DFT results

With strained cells' stresses (r2SCAN+U), we obtain for TiSnO₄ [No. 113] (temperature: 900, bands: hse06, carriers: holes, doping: 19) a longitudinal modulus M passed to AMSET of 363 GPa.
Calculations on Cu₂MgSiSe₂S₂ [No. 31] (temperature: 600, bands: hse06, carriers: holes, doping: 19) with strained cells' stresses (r2SCAN) yield a longitudinal modulus M passed to AMSET of 110 GPa.
With strained cells' stresses (r2SCAN+rVV10), we obtain for MgZn₄S₅ [No. 82] (temperature: 600, bands: hse06, carriers: electrons, doping: 19) a longitudinal modulus M passed to AMSET of 118 GPa.
Calculations on ZnInAsS [No. 160] (temperature: 600, bands: hse06, carriers: holes, doping: 19) with strained cells' stresses (r2SCAN) yield a longitudinal modulus M passed to AMSET of 101 GPa.
Calculations on Bi₂Ge₃O₉ [No. 176] with strained cells' stresses (r2SCAN) yield a longitudinal modulus M passed to AMSET of 96 GPa.
With strained cells' stresses (r2SCAN), we obtain for cubic Mg₂Ge a longitudinal modulus M passed to AMSET of 122 GPa.
Calculations on In₄S₃ [No. 58] (temperature: 300, bands: hse06, carriers: holes, doping: 19) with strained cells' stresses (r2SCAN+rVV10) yield a longitudinal modulus M passed to AMSET of 63 GPa.
Calculations on Ag₂In₂GeS₆ [No. 9] with strained cells' stresses (r2SCAN) yield a longitudinal modulus M passed to AMSET of 60 GPa.
With strained cells' stresses (r2SCAN), we obtain for Mg₂SeS [No. 33] (temperature: 600, bands: hse06, carriers: electrons, doping: 19) a longitudinal modulus M passed to AMSET of 80 GPa.
Calculations on Zn₄Se₃S [No. 121] (temperature: 300, bands: hse06, carriers: electrons, doping: 19) with strained cells' stresses (r2SCAN+rVV10) yield a longitudinal modulus M passed to AMSET of 112 GPa.
With strained cells' stresses (r2SCAN+rVV10), we obtain for chalcopyrite CdSnP₂ [No. 122] a longitudinal modulus M passed to AMSET of 109 GPa.
Calculations on Cu₂CdGeSeS₃ [No. 8] with strained cells' stresses (r2SCAN) yield a longitudinal modulus M passed to AMSET of 112 GPa.
With strained cells' stresses (r2SCAN), we obtain for Mg₂CdZn₂Se₅ [No. 44] a longitudinal modulus M passed to AMSET of 83 GPa.
With strained cells' stresses (r2SCAN), we obtain for BeGeAsP [No. 9] a longitudinal modulus M passed to AMSET of 170 GPa.
With strained cells' stresses (r2SCAN+rVV10), we obtain for In₂GeS [No. 122] a longitudinal modulus M passed to AMSET of 85 GPa.
With strained cells' stresses (r2SCAN), we obtain for Sr₂GeO₄ [No. 14] a longitudinal modulus M passed to AMSET of 145 GPa.
With strained cells' stresses (r2SCAN+rVV10), we obtain for PbBrCl [No. 62] a longitudinal modulus M passed to AMSET of 57 GPa.
With strained cells' stresses (r2SCAN+rVV10), we obtain for HgCd₂S₃ [No. 9] a longitudinal modulus M passed to AMSET of 83 GPa.
With strained cells' stresses (r2SCAN), we obtain for Ga₈SbAs₇ [No. 216] a longitudinal modulus M passed to AMSET of 129 GPa.
With strained cells' stresses (r2SCAN+rVV10), we obtain for In4SnS8 [R3m] (temperature: 600, carriers: holes, doping: 19) a longitudinal modulus M passed to AMSET of 90 GPa.
Calculations on HgZn₄Se₅ [No. 160] with strained cells' stresses (r2SCAN+rVV10) yield a longitudinal modulus M passed to AMSET of 97 GPa.
Calculations on AgCuAl₂S₄ [No. 82] (temperature: 600, bands: hse06, carriers: holes, doping: 19) with strained cells' stresses (r2SCAN) yield a longitudinal modulus M passed to AMSET of 117 GPa.
With strained cells' stresses (r2SCAN), we obtain for spinel Mg₂GeO₄ a longitudinal modulus M passed to AMSET of 323 GPa.
Calculations on Ag₂MgGeO₄ [No. 7] (temperature: 600, bands: hse06, carriers: electrons, doping: 19) with strained cells' stresses (r2SCAN) yield a longitudinal modulus M passed to AMSET of 122 GPa.
With strained cells' stresses (r2SCAN), we obtain for Li2SiS3 [Cmc21] a longitudinal modulus M passed to AMSET of 65 GPa.
With strained cells' stresses (r2SCAN+rVV10), we obtain for MgSnAsP [No. 9] (temperature: 600, bands: hse06, carriers: electrons, doping: 19) a longitudinal modulus M passed to AMSET of 95 GPa.
Calculations on Li2Tl2GeTe4 [Fmm2] with strained cells' stresses (r2SCAN+rVV10) yield a longitudinal modulus M passed to AMSET of 43 GPa.
Calculations on Ba₂ZnS₃ [No. 62] with strained cells' stresses (r2SCAN+rVV10) yield a longitudinal modulus M passed to AMSET of 88 GPa.
With strained cells' stresses (r2SCAN), we obtain for SrNb₈O₁₄ [No. 55] a longitudinal modulus M passed to AMSET of 334 GPa.
With strained cells' stresses (r2SCAN), we obtain for Cu₂InGaTe₄ [No. 82] a longitudinal modulus M passed to AMSET of 84 GPa.
With strained cells' stresses (r2SCAN), we obtain for CsK(BH4)2 [R-3m] a longitudinal modulus M passed to AMSET of 24 GPa.
With strained cells' stresses (r2SCAN), we obtain for Cu₂GaAlSe₄ [No. 82] a longitudinal modulus M passed to AMSET of 113 GPa.